DFT results

According to r²SCAN, calcium replacing gallium adjacent to boron replacing gallium in wurtzite GaN (charge 0, Cs symmetry, local vibrational mode: the 8th highest of 9, in a phonon gap) (remark: its lab check passed, but had no case like this) has a harmonic vibrational frequency shift on substituting ¹⁰B for the defect's ¹¹B of 3.9 1/cm.